Computed values

According to DFT (PBEsol), tetragonal CsCdCl₂Br (P4/mmm) has a lattice constant a of 5.218 Å and a cell length c of 5.460 Å.
According to r2SCAN+rVV10, the (111) surface of Fr2WBr6 (Fm-3m) (12.3 Å film) has a surface formation energy of 0.18 J m-2.
At the r2SCAN+rVV10 level, a neutral vacancy on the Ni sublattice (V_Ni) in tetragonal intermetallic Rh₅Ni₂ (I4/mmm) (35-atom host supercell) shows a density of states N(E) averaged over approximately E_F ± 0.4 eV of 1.309 states/eV per atom, a spin polarization around the Fermi energy of -14.16 %, a net spin magnetization integrated over the cell of 13.79 Bohr magnetons and a maximum local spin moment of 0.957 Bohr magnetons.
At the optPBE-vdW level, the (001) surface of IrPt8 (I4/mmm) (5.8 Å film) shows a density of states N(E) averaged over approximately E_F ± 0.2 eV of 1.719 states/eV per atom.